| Formula | Space group | System | Method | Remark | Result |
|---|---|---|---|---|---|
| AuAl | Pnma | (100) surface, 6.2 Å film | GGA-PBEsol | - | density of states within about 0.2 eV of the Fermi level 0.321 states/eV per atom |
| monoclinic Sr₂CaI₆ | C2/m, no. 12 | two-dimensional (2D) nanosheet, layer count 2 | HSE06+D3 | - | mean distance to the nearest neighbour 3.215 Å; height between the outermost atoms 10.84 Å; mean spacing of the layers 7.205 Å |
| tetragonal Ba₂MgZn₃Al₄ | P-4m2, no. 115 | V_Zn⁰ center (4-fold site), supercell size: 30 atoms | r²SCAN | - | density of states within about 0.4 eV of the Fermi level 0.485 states/eV per atom |
| Sb4SeTe5 | P2/m | sheet, 1 layer | r2SCAN+D3(BJ) | - | electron affinity 4.25 eV |
| orthorhombic V₂Cr₂GaSe₈ | Imm2, no. 44 | - | r2SCAN+rVV10 | - | largest spin moment on one atom 2.986 μB |
| tetragonal YAlN₂ | P4/mmm, no. 123 | - | LC-ωPBE | doubtful: it includes the strain energy of another functional's geometry | energy of mixing from YN and AlN in the Fm-3m structure 548.6 meV/atom |
| tetragonal PdO | - | P_O center, 1 out of 16 | SevenNet-l3i5 (machine-learned potential) | - | substitution energy 1.16 eV |
| trigonal La₃FeGa₃Ge₂ | P31m, no. 157 | Ga_Ge⁰ center, 27-atom supercell, elemental reference states | PET-OMat-S (machine-learned potential) | - | formation energy 0.50 eV |